Simulation summary

At the r²SCAN+rVV10 level, PdRhSc$_2$ (P4/mmm) shows a near-Fermi-level density of states (DOS, window half-width ≈ 0.2 eV) of 0.492 states/eV per atom and an average Fermi velocity of 5.805 10⁵ m/s.
According to MS-PBEl, CrB-type GeY has a near-Fermi-level density of states (DOS, window half-width ≈ 0.2 eV) of 0.487 states/eV per atom and an average Fermi velocity of 4.771 10⁵ m/s.
At the r2SCAN level, Cr$_3$Cu$_2$ (I4/mmm) (P = 4 GPa) (remark: doubtful) shows a near-Fermi-level density of states (DOS, window half-width ≈ 0.2 eV) of 0.434 states/eV per atom, a spin polarization P close to the Fermi level of 25.04 % and a largest local magnetic moment (spin contribution) of 2.865 μB.
At the r2SCAN level, Co$_2$Ge$_2$Zr (I4/mmm) (biaxially strained by +1.6% in the (110) plane, cell otherwise fixed) shows a near-Fermi-level density of states (DOS, window half-width ≈ 0.2 eV) of 0.550 states/eV per atom, a strain energy E$_s$ of 9.366 meV per atom and a mean in-plane normal stress in the tension-positive convention of 6.195 GPa.